Compound  Symmetry  Method  Result
Ba1 Cl8 Ga2 Hf1  P2/m  r2SCAN+rVV10  occupation n_5p per Ba atom 6.0; barycentre of the filled part of the Ba 5p band referenced to the valence band edge E$_{v}$ -12.23 eV; occupation n_4s per Ga atom 2.0; barycentre of the filled part of the Ga 4s band referenced to the valence band edge E$_{v}$ -2.72 eV; occupation n_4p per Ga atom 0.8; occupation n_5d per Hf atom 2.4
W4Co2C  Fd-3m  DFT (r2SCAN)  occupation n_5d per W atom 4.9; W 5d-band center vs. E$_{F}$ (occupied states) -3.48 eV; occupation n_3d per Co atom 7.8; Co 3d-band center vs. E$_{F}$ (occupied states) -2.48 eV; occupation n_2p per C atom 3.3; C 2p-band center vs. E$_{F}$ (occupied states) -5.89 eV
B6 Ba1 Eu6 H2 O26 Si3  P6mm  DFT (r2SCAN)  occupation n_2p per O atom 4.9; barycentre of the filled part of the O 2p band referenced to the valence band edge E$_{v}$ -2.78 eV
Ac2 O5 Re1  I4/m  DFT (r2SCAN)  occupation n_2p per O atom 4.7; barycentre of the filled part of the O 2p band referenced to the valence band edge E$_{v}$ -3.23 eV
C$_{20}$H$_{22}$Cl$_{2}$CuN$_{2}$O$_{2}$  P$\bar{1}$  r2SCAN+rVV10  occupation n_2p per N atom 3.5; barycentre of the filled part of the N 2p band referenced to the valence band edge E$_{v}$ -5.01 eV; occupation n_1s per H atom 0.7; barycentre of the filled part of the H 1s band referenced to the valence band edge E$_{v}$ -5.78 eV; occupation n_3d per Cu atom 9.3; barycentre of the filled part of the Cu 3d band referenced to the valence band edge E$_{v}$ -2.53 eV
B9 Cs1 H14  P$\bar{1}$  DFT (r2SCAN)  occupation n_5p per Cs atom 6.0; barycentre of the filled part of the Cs 5p band referenced to the valence band edge E$_{v}$ -7.37 eV; occupation n_2p per B atom 2.5; barycentre of the filled part of the B 2p band referenced to the valence band edge E$_{v}$ -3.70 eV; occupation n_1s per H atom 0.9; barycentre of the filled part of the H 1s band referenced to the valence band edge E$_{v}$ -3.91 eV
Ba1 O8 P2 Sb1  P$\bar{3}$  DFT (r2SCAN)  occupation n_3p per P atom 1.0; barycentre of the filled part of the P 3p band referenced to the valence band edge E$_{v}$ -7.01 eV; occupation n_2p per O atom 5.0; barycentre of the filled part of the O 2p band referenced to the valence band edge E$_{v}$ -4.81 eV
Cs1 F5 Hg1 Pd1  Imma  DFT (r2SCAN)  occupation n_2p per F atom 5.7; barycentre of the filled part of the F 2p band referenced to the valence band edge E$_{v}$ -4.53 eV
Al3 C3 Cr4 V2  C2/c  DFT (r2SCAN)  occupation n_3d per V atom 3.9; V 3d-band center vs. E$_{F}$ (occupied states) -2.76 eV; occupation n_3d per Cr atom 5.1; Cr 3d-band center vs. E$_{F}$ (occupied states) -2.65 eV; occupation n_3p per Al atom 2.3; Al 3p-band center vs. E$_{F}$ (occupied states) -3.71 eV
Ga2 Ta1 Zn1  I$\bar{4}$m2  DFT (r2SCAN)  occupation n_5d per Ta atom 4.4; Ta 5d-band center vs. E$_{F}$ (occupied states) -2.19 eV; occupation n_3d per Zn atom 9.9; Zn 3d-band center vs. E$_{F}$ (occupied states) -7.35 eV; occupation n_4s per Ga atom 1.2; Ga 4s-band center vs. E$_{F}$ (occupied states) -6.58 eV
Ag1 Cl1 F2  P$\bar{1}$  r2SCAN+rVV10  occupation n_4d per Ag atom 9.3; barycentre of the filled part of the Ag 4d band referenced to the valence band edge E$_{v}$ -2.51 eV; occupation n_3p per Cl atom 4.8; barycentre of the filled part of the Cl 3p band referenced to the valence band edge E$_{v}$ -2.11 eV; occupation n_2p per F atom 5.6; barycentre of the filled part of the F 2p band referenced to the valence band edge E$_{v}$ -3.43 eV
ErRuSi  Pnma  DFT (r2SCAN)  occupation n_5d per Er atom 2.1; Er 5d-band center vs. E$_{F}$ (occupied states) -2.51 eV; occupation n_4d per Ru atom 7.5; Ru 4d-band center vs. E$_{F}$ (occupied states) -2.29 eV; occupation n_3p per Si atom 2.8; Si 3p-band center vs. E$_{F}$ (occupied states) -3.26 eV
O8 P2 Ti1 V1  P1  r2SCAN+U  occupation n_2p per O atom 5.0; barycentre of the filled part of the O 2p band referenced to the valence band edge E$_{v}$ -5.51 eV
Ag1 Mg1 Y1  P$\bar{6}$2m  DFT (r2SCAN)  occupation n_4d per Y atom 2.3; Y 4d-band center vs. E$_{F}$ (occupied states) -1.53 eV; occupation n_4d per Ag atom 9.8; Ag 4d-band center vs. E$_{F}$ (occupied states) -5.34 eV
V2Ni  Fmmm  DFT (r2SCAN)  occupation n_3d per V atom 4.0; V 3d-band center vs. E$_{F}$ (occupied states) -1.66 eV; occupation n_3d per Ni atom 8.8; Ni 3d-band center vs. E$_{F}$ (occupied states) -2.28 eV
As3 Ba2 Ti1  Cmcm  r2SCAN+rVV10  occupation n_5p per Ba atom 6.0; Ba 5p-band center vs. E$_{F}$ (occupied states) -13.85 eV; occupation n_3d per Ti atom 2.8; Ti 3d-band center vs. E$_{F}$ (occupied states) -2.15 eV; occupation n_4s per As atom 1.7; As 4s-band center vs. E$_{F}$ (occupied states) -10.36 eV
Cs3 La2 Se6 Y1  C2/m  r2SCAN+rVV10  occupation n_5p per Cs atom 6.0; barycentre of the filled part of the Cs 5p band referenced to the valence band edge E$_{v}$ -7.96 eV; occupation n_5d per La atom 1.7; occupation n_4f per La atom 0.2; barycentre of the filled part of the La 4f band referenced to the valence band edge E$_{v}$ -0.63 eV; occupation n_4d per Y atom 1.7
Au6 Ga2 In1  C2/c  DFT (r2SCAN)  occupation n_4s per Ga atom 1.4; Ga 4s-band center vs. E$_{F}$ (occupied states) -6.56 eV; occupation n_4p per Ga atom 2.3; Ga 4p-band center vs. E$_{F}$ (occupied states) -4.19 eV
Co8 W1  I4/mmm  DFT (r2SCAN)  occupation n_5d per W atom 5.2; W 5d-band center vs. E$_{F}$ (occupied states) -3.68 eV; occupation n_3d per Co atom 7.8; Co 3d-band center vs. E$_{F}$ (occupied states) -2.90 eV
Ba3 C1 Ca1 N4  Pnma  DFT (r2SCAN)  occupation n_5p per Ba atom 5.9; barycentre of the filled part of the Ba 5p band referenced to the valence band edge E$_{v}$ -12.61 eV; occupation n_2p per C atom 2.0; barycentre of the filled part of the C 2p band referenced to the valence band edge E$_{v}$ -6.40 eV; occupation n_2p per N atom 4.4; barycentre of the filled part of the N 2p band referenced to the valence band edge E$_{v}$ -2.09 eV
CoSbAs  P21/c  DFT (r2SCAN)  occupation n_3d per Co atom 8.0; barycentre of the filled part of the Co 3d band referenced to the valence band edge E$_{v}$ -1.96 eV; occupation n_5s per Sb atom 1.7; barycentre of the filled part of the Sb 5s band referenced to the valence band edge E$_{v}$ -9.33 eV; occupation n_5p per Sb atom 3.2; barycentre of the filled part of the Sb 5p band referenced to the valence band edge E$_{v}$ -3.44 eV
C15H14FNO2  C2  r2SCAN+rVV10  occupation n_2p per N atom 3.4; barycentre of the filled part of the N 2p band referenced to the valence band edge E$_{v}$ -4.06 eV; occupation n_2p per F atom 5.2; barycentre of the filled part of the F 2p band referenced to the valence band edge E$_{v}$ -6.57 eV
Bi2 Hf1 Rh2 Ti1  Pm  DFT (r2SCAN)  occupation n_5d per Hf atom 2.9; barycentre of the filled part of the Hf 5d band referenced to the valence band edge E$_{v}$ -2.37 eV; occupation n_3d per Ti atom 2.8; barycentre of the filled part of the Ti 3d band referenced to the valence band edge E$_{v}$ -1.65 eV; occupation n_4d per Rh atom 8.4; barycentre of the filled part of the Rh 4d band referenced to the valence band edge E$_{v}$ -2.84 eV
Zr4RuRh3  P4/mmm  DFT (r2SCAN)  occupation n_4d per Zr atom 2.9; Zr 4d-band center vs. E$_{F}$ (occupied states) -3.09 eV; occupation n_4d per Ru atom 7.4; Ru 4d-band center vs. E$_{F}$ (occupied states) -2.93 eV; occupation n_4d per Rh atom 8.3; Rh 4d-band center vs. E$_{F}$ (occupied states) -3.29 eV
Ag1 Cl6 Mg1 Mn1  P$\bar{3}$1c  r2SCAN+U  occupation n_4d per Ag atom 9.7; Ag 4d-band center vs. E$_{F}$ (occupied states) -2.45 eV; occupation n_3d per Mn atom 5.1; Mn 3d-band center vs. E$_{F}$ (occupied states) -3.62 eV; occupation n_3p per Cl atom 5.6; Cl 3p-band center vs. E$_{F}$ (occupied states) -2.60 eV
Cu1 Zr2  I4/mcm  DFT (r2SCAN)  occupation n_4d per Zr atom 3.2; Zr 4d-band center vs. E$_{F}$ (occupied states) -1.38 eV; occupation n_3d per Cu atom 9.6; Cu 3d-band center vs. E$_{F}$ (occupied states) -3.61 eV
SrLaAu2  P4/mmm  DFT (r2SCAN)  occupation n_5d per La atom 2.4; La 5d-band center vs. E$_{F}$ (occupied states) -2.23 eV; occupation n_4f per La atom 0.2; La 4f-band center vs. E$_{F}$ (occupied states) -2.12 eV; occupation n_5d per Au atom 9.7; Au 5d-band center vs. E$_{F}$ (occupied states) -4.72 eV
Cr1 Er1 O4  I4$_{1}$22  r2SCAN+U  occupation n_5d per Er atom 1.1; barycentre of the filled part of the Er 5d band referenced to the valence band edge E$_{v}$ -4.70 eV; occupation n_3d per Cr atom 3.9; barycentre of the filled part of the Cr 3d band referenced to the valence band edge E$_{v}$ -4.98 eV; occupation n_2p per O atom 4.8; barycentre of the filled part of the O 2p band referenced to the valence band edge E$_{v}$ -4.09 eV
O10 P2 Pb2 U1  P$\bar{1}$  DFT (r2SCAN)  occupation n_6s per Pb atom 1.9; barycentre of the filled part of the Pb 6s band referenced to the valence band edge E$_{v}$ -4.85 eV; occupation n_6p per Pb atom 0.8; barycentre of the filled part of the Pb 6p band referenced to the valence band edge E$_{v}$ -3.22 eV; occupation n_6d per U atom 1.7; barycentre of the filled part of the U 6d band referenced to the valence band edge E$_{v}$ -3.85 eV
Co4 Mg1 O28 P8  P1  r2SCAN+U  occupation n_3d per Co atom 6.8; barycentre of the filled part of the Co 3d band referenced to the valence band edge E$_{v}$ -4.54 eV; occupation n_3p per P atom 1.1; barycentre of the filled part of the P 3p band referenced to the valence band edge E$_{v}$ -5.49 eV; occupation n_2p per O atom 5.0; barycentre of the filled part of the O 2p band referenced to the valence band edge E$_{v}$ -3.10 eV
Cu2 F11 Sr1  I4/mcm  DFT (r2SCAN)  occupation n_3d per Cu atom 8.6; barycentre of the filled part of the Cu 3d band referenced to the valence band edge E$_{v}$ -3.26 eV; occupation n_2p per F atom 5.5; barycentre of the filled part of the F 2p band referenced to the valence band edge E$_{v}$ -1.62 eV
BaAlB$_{4}$O$_{8}$(OH)·H$_{2}$O  C2/c  DFT (r2SCAN)  occupation n_2p per B atom 1.1; barycentre of the filled part of the B 2p band referenced to the valence band edge E$_{v}$ -4.60 eV; occupation n_2p per O atom 5.0; barycentre of the filled part of the O 2p band referenced to the valence band edge E$_{v}$ -2.73 eV